Calculated properties

With r2SCAN+rVV10, we obtain for monolayer SnSe2 on a polar monolayer of α-In2Se3-type In2Te3 (2×2 on √3×√3 cells, rotated by 30°, the polar layer strained to fit, the polar layer's dipole towards SnSe2, which lies on its fourfold side) (remark: not checked against measurements; rough, as the gap is nearly or fully closed) an interlayer adhesion energy of 11.97 meV/Å², a d_int (distance between the layers' facing atomic planes) of 3.590 Å, a change in electrostatic potential from the vacuum below to the vacuum above of 0.630 V and a 2D electron density gained by SnSe₂ from the polar layer of 8.29 ×10¹² cm⁻².

Calculations on the 2D heterojunction of monolayer BN and polar α-In₂Se₃-structured monolayer Ga₂Se₃ (√7×√7 on √3×√3 cells, rotated by 11°, the polar layer strained to fit, the polar layer's dipole away from BN, which lies on its sixfold side) with rev-vdW-DF2 (remark: not checked against measurements; sensitive to the choice of valence shells) yield an interlayer adhesion energy of 15.26 meV/Å² and a d_int (distance between the layers' facing atomic planes) of 3.430 Å.

With r2SCAN+rVV10, we obtain for a 3-layer stack of α-In2Se3-type Ga2Se3 (fourfold side down) in AbBcA BaAcB AbBcA stacking (bottom-up stacking notation, uppercase anions) (remark: not checked against measurements; rough, as the gap is nearly or fully closed) an interlayer adhesion energy per interface of 16.82 meV/Å², an electrostatic potential step Δφ across the slab (vacuum above minus below) of -2700.6 mV and a P_2D (out of plane, positive upward) of -23.912 pC/m.

Calculations on a bilayer of GaSe-type Ga2SSe (Se-Ga-Ga-S from the bottom) on GaS sliding from AbbA BaaB to AbbA CbbC stacking (site letters run upward, cations lowercase and anions uppercase, layers constrained to equal in-plane lattice constants) with optB86b-vdW (remark: not checked against measurements; sensitive to the choice of valence shells) yield an interlayer binding energy (in AbbA BaaB stacking) of 18.94 meV/Å², a ΔE_slide out of AbbA BaaB stacking of 12.97 meV per unit cell, a sliding barrier per area (out of AbbA BaaB stacking) of 1.133 meV/Å², an energy barrier for layer sliding from AbbA CbbC stacking of 12.19 meV per unit cell and a peak interlayer shear stress (out of AbbA BaaB stacking) of 260 MPa.